Calculated properties

crystal	case	functional	remark	XPS chemical shift ΔEb of the In 3d level relative to its mean in the defect-free film [eV]
amorphous InGaZnO4 with a low mass density of 4.75 g cm⁻³	In atom (with a share of the trapped electrons; neighbours O at 2.01, 2.18 and 2.21 Å; nearest metal In at 2.77 Å; 2.19 Å from the defect) at an O vacancy (charge 0; the missing O was bonded to 2 In and 1 Zn; nearest metals In at 2.1 Å, In at 2.2 Å, Zn at 2.5 Å, Zn at 2.8 Å and Zn at 3.6 Å)	r2SCAN ΔSCF	not checked against measurements; a learned potential made the glass	0.08
non-crystalline In–Ga–Zn oxide with [In]:[Ga]:[Zn] = 1:2:1	In atom (neighbours O at 2.06, 2.09, 2.12, 2.17 and 2.37 Å; nearest metal Zn at 2.86 Å; 3.92 Å from the defect) at an O vacancy (charge +2; the missing O was bonded to 1 In and 2 Ga; nearest metals In at 1.8 Å, Ga at 1.9 Å, Ga at 2.2 Å, Ga at 3.5 Å and Zn at 3.7 Å)	HSE06 ΔSCF on r2SCAN geometries	not checked against measurements; a learned potential made the glass; includes a lasting rearrangement of the glass; without the cell's charged background, about 0.2 eV higher per unit of positive charge	-0.15